compound & space group & theory & result \\
\hline
Li3BiTe3 & R-3 & a learned potential, quasi-harmonic to first order, on a structure that the potential relaxed and DFT didn't & mean linear thermal expansion at 300 K by a learned potential 19.9 10⁻⁶/K; mean Grüneisen parameter at 300 K by a learned potential 1.18; thermal pressure coefficient at 300 K by a learned potential 1.60 MPa/K; thermal expansion along a at 300 K by a learned potential 27.6 10⁻⁶/K; thermal expansion along b at 300 K by a learned potential 27.6 10⁻⁶/K; thermal expansion along c at 300 K by a learned potential 4.5 10⁻⁶/K \\
CuAcO2 & R-3m & r2SCAN meta-GGA & density 6.77 g/cm³; cohesive energy 5.73 eV/atom \\
TaCO4 & Cmmm & r²SCAN+rVV10 & static dielectric constant 18.5 \\
NbCaAsSe & P63mc & HSE06 hybrid DFT & magnetic moment 0.00 μB/atom \\
Pt6CsP2 & I4/mmm & r2SCAN meta-GGA & volume 19.4 Å³/atom \\
PtO5S & C2/c & DFT-LDA & density 6.29 g/cm³; states at Fermi level 0.51 per eV per atom \\
YAsTe & I4/mmm & r²SCAN+rVV10 & lowest plasma frequency of any direction 2.56 eV; highest plasma frequency of any direction 5.16 eV; root-mean-square Fermi velocity 8.17 10⁵ m/s; resistivity times mean free path 22.2 10⁻¹⁶ Ω m²; resistivity times mean free path, along the best axis 18.1 10⁻¹⁶ Ω m²; resistivity times mean free path, along the worst axis 40.0 10⁻¹⁶ Ω m² \\
SnTiO3 & R-3 & HSE06 hybrid DFT & volume 17.1 Å³/atom \\